Calculated properties

monoclinic Ga₄SnS₇ (space group Pc)
functional: r2SCAN+rVV10
ΔE_f: -0.78 eV atom⁻¹

trigonal Sn₂Sb₂Te₅ (space group P3̄m1)
functional: DFT (LDA)
ΔE_f: -0.19 eV atom⁻¹

trigonal SrGaAs (space group P3m1)
functional: DFT-r2SCAN
ΔE_f: -0.84 eV atom⁻¹

orthorhombic Ba₃Al₂Si₃ (space group Cmcm)
functional: DFT-r2SCAN
ΔE_f: -0.43 eV atom⁻¹

24R-SiC (space group R3m)
functional: DFT-HSE06
ΔE_f: -0.28 eV atom⁻¹
experiment: SiC (3C, F-43m): formation enthalpy -66.9 kJ/mol (300 K)

orthorhombic CaRuSn₂ (space group Cmcm)
functional: DFT-r2SCAN
ΔE_f: -0.43 eV atom⁻¹

tetragonal SrAg₄Ga₂ (space group I4/mmm)
functional: r2SCAN+rVV10
ΔE_f: -0.15 eV atom⁻¹

Sc2Zn3Al3 (space group Pmmm)
functional: r2SCAN+rVV10
ΔE_f: -0.40 eV atom⁻¹